DFT results

[r²SCAN+rVV10] amorphous Si3N4 with 4.3 NH2 and 4.3 NH per nm², RuO4 adsorbed on a full inhibitor layer of acetic acid (bound by AcOH + NH2* → C2H3O2* + NH3; 4.3 per nm²), 1.16 nm² cell (remark: not checked against measurements; one patch of a glass that a learned potential made; the slab has a lower form): molecular adsorption energy (negative if bound) = -0.66 eV
[r²SCAN+rVV10] SiOCH, modeled as methylated amorphous SiO2 with 2.8 Si-CH3 and 1.4 OH per nm², bis(ethylcyclopentadienyl)ruthenium adsorbed on a full inhibitor layer of butyl(dimethylamino)dimethylsilane (bound by SiMe2(nBu)(NMe2) + H* → SiC6H15* + C2H7N; 0.7 per nm²), 1.45 nm² cell (remark: not checked against measurements; one patch of a glass that a learned potential made; the slab may have a lower form): molecular adsorption energy (negative if bound) = -0.70 eV
[r²SCAN+rVV10] a-HfO2 (6.7 OH/nm²), dichlorobis(cyclopentadienyl)hafnium adsorbed on a full inhibitor layer of aniline (bound by aniline + OH* → C6H6N* + H2O; 4.2 per nm²), less one molecule per cell,, 1.19 nm² cell (remark: not checked against measurements; one patch of a glass that a learned potential made): molecular adsorption energy (negative if bound) = -0.91 eV
[ωB97M-V//r²SCAN+rVV10] a-Al2O3 (7.2 OH/nm²), benzaldehyde adsorbed, 1.11 nm² cell (remark: not checked against measurements; one patch of a glass that a learned potential made; the slab has a lower form): molecular adsorption energy (negative if bound) = -1.23 eV
[optB88-vdW//r²SCAN+rVV10] bare W(110), HfCl4 adsorbed on a full inhibitor layer of acetylacetone (enol) (bound by Hacac → C5H7O2* + ½ H2; 2.7 per nm²), 1.48 nm² cell (remark: not checked against measurements): molecular adsorption energy (negative if bound) = -0.48 eV
[optB88-vdW//r²SCAN+rVV10] bare Ru(0001), tetrakis(dimethylamido)hafnium adsorbed on a full inhibitor layer of benzaldehyde (bound by benzaldehyde → C7H5O* + ½ H2; 2.5 per nm²), less one molecule per cell,, 1.57 nm² cell (remark: not checked against measurements; the inhibitors move aside, over an unknown barrier): molecular adsorption energy (negative if bound) = -1.01 eV
[rev-vdW-DF2//r²SCAN+rVV10] clean molybdenum (110) surface, tetrakis(dimethylamido)hafnium adsorbed on a full inhibitor layer of aniline (bound by aniline → C6H6N* + ½ H2; 2.6 per nm²), less one molecule per cell,, 1.54 nm² cell (remark: not checked against measurements): molecular adsorption energy (negative if bound) = -0.87 eV
[r²SCAN+rVV10] bare Cu(111), H2O adsorbed on a full inhibitor layer of 2,2,6,6-tetramethyl-3,5-heptanedione (enol) (bound by Hthd → C11H19O2* + ½ H2; 1.3 per nm²), 1.48 nm² cell (remark: this method missed its lab check on layers' densities and losses; includes a rearrangement of the surface): molecular adsorption energy (negative if bound) = -0.71 eV
[optB88-vdW//r²SCAN+rVV10] bare TiN(100) surface, tetrakis(dimethylamido)molybdenum adsorbed on a full inhibitor layer of acetylacetone (enol) (bound by Hacac → C5H7O2* + ½ H2; 3.4 per nm²), 1.78 nm² cell (remark: not checked against measurements; its electronic state is in doubt): molecular adsorption energy (negative if bound) = -0.75 eV